DFT results

tetragonal TiZrPb2O6 in No. 99 was studied in DFT-HSE06, where its calculated band gap equals 3.46 eV.
Within DFT-r2SCAN, tetragonal ZrNTe in No. 129 is found to have a crystal density of 5.64 g/cm3, an E_compound − E_competing phases of 163 meV per atom, a cohesive energy of 5.46 eV/atom and a N(EF) of 0.24 per eV per atom.
Within r²SCAN+rVV10, a (100) slab of monoclinic CrNiTe4 in No. 12 is found to have an electron work function of 5.09 eV.
Within vdW-DF-cx, HfSiTe4 in Cmc21 is found to have a magnetic moment of 0.00 μ_B/atom.
Within DFT-r2SCAN, a (10-10) slab of trigonal Zr30BeIn4CBi18 in No. 157 is found to have an electron work function of 4.01 eV.
Within DFT-HSE06, BiCuO2 in C2/c is found to have a volume of 18.4 Å³ per atom.
A (001) slab of tetragonal W7Sc2 in No. 139 was studied in r²SCAN+rVV10, where its surface energy γ equals 1.00 J/m².
A (1-11) slab of triclinic VHgO3 in No. 2 was studied in r²SCAN+rVV10, where its surface energy γ equals 0.53 J/m².
Within DFT-r2SCAN, trigonal Ca2SrN2 in No. 164 is found to have a crystal density of 3.53 g/cm3, an E_compound − E_competing phases of 37 meV per atom and a cohesive energy of 3.94 eV/atom.
Within DFT-r2SCAN, triclinic Nb11RuBi4O36 in No. 2 is found to have a volume of 12.8 Å³ per atom.
Within DFT-r2SCAN, the (3-2-11) surface of Th2Rh12As7 in P-3 is found to have an electron work function of 4.35 eV.
Within DFT-r2SCAN, the (01-1) surface of SrMo4Re2Se8 in P-1 is found to have a surface energy γ of 0.43 J/m².
Within DFT-r2SCAN, RbTi3N4 in R-3m is found to have a shear modulus of 112 GPa and a Young's modulus (Y) of 279 GPa.
MnCo3 in Fm-3m was studied in DFT-r2SCAN, where its shear modulus equals 103 GPa and its Young's modulus (Y) equals 260 GPa.
Cd15PbGe8Si8P32 in P2 was studied in r²SCANh, where its crystal density equals 4.37 g/cm3.
Within r²SCAN+U, orthorhombic Fe3O5B in No. 55 is found to have a heat of formation of -1.91 eV/atom.